PtTeSe (P-3m1)
functional: rev-vdW-DF2
N(E) within ~0.4 eV of E<sub>F</sub>: 0.371 states/eV per atom

GaSeTe (P1, no. 1)
functional: DFT-LDA
electron band mass: 0.14 m_0

PbMg<sub>6</sub>Ba<sub>2</sub>Si<sub>2</sub> (Cm, no. 8)
functional: r²SCAN
mass density: 3.774 g cm⁻³
average nearest-neighbor distance: 2.895 Å
lattice constant a: 17.18 Å
length of lattice vector b: 9.404 Å
cell parameter along the c axis: 8.600 Å
lattice parameter β (conventional cell): 120.0 degrees

PbCaSr (Pnma, no. 62), shear strain of +1.2% between the [010] and [001] directions
functional: GGA-PBEsol
remark: doubtful: the gap is so narrow that the bands may be inverted
directional harmonic mean hole mass ⟨1/m<sub>h</sub>*⟩⁻¹: 0.202 m_0

Zn<sub>6</sub>PbS<sub>7</sub> (R3m, no. 160)
functional: r²SCAN
directional harmonic mean hole mass ⟨1/m<sub>h</sub>*⟩⁻¹: 0.569 m_0

delafossite copper indium oxide (R-3m, no. 166), uniaxial strain ε = -1.5% along [1-100]
functional: DFT-LDA
strain energy per atom: 1.238 meV atom⁻¹
uniaxial stress σ (positive in tension): -1.968 GPa

Ga<sub>4</sub>InNaSe<sub>8</sub> (P-42m, no. 111), using the CuInGa<sub>4</sub>Se<sub>8</sub> cell parameters
functional: r²SCAN
calculated E<sub>g</sub> (direct): 1.405 eV

BeSn<sub>2</sub>Pb<sub>3</sub>Te<sub>6</sub> (C2/m, no. 12)
functional: GGA-PBEsol
mean atomic volume: 30.1 Å³/atom

carbon diselenide (Cmce, no. 64)
functional: HISS+SOC
calculated band gap: 2.71 eV

CoY<sub>3</sub> (Cmcm, no. 63)
functional: vdW-DF-C09
calculated band gap: 0.00 eV
observed: CoY3 (Pnma): band gap = 0 eV (a metal, no gap)

Si4CSn3 (Pmm2), +2% biaxial strain in the (001) plane
functional: SCAN
N(E) within ~0.2 eV of E<sub>F</sub>: 0.118 states/eV per atom

AlTaK<sub>2</sub>O<sub>6</sub> (P4/mmm, no. 123), ordered, space group P4/mmm, 33% unlike pairs
functional: r²SCAN
ΔE relative to the Fm-3m configuration: 30.87 meV atom⁻¹